Calculated properties

Within DFT-PBEsol, SrFeO2 in P4/mmm is found to have a longitudinal acoustic velocity (polycrystalline average) of 6.223 km/s, a shear sound speed (polycrystalline) of 3.726 km/s and a Θ_D (elastic) of 523.7 K.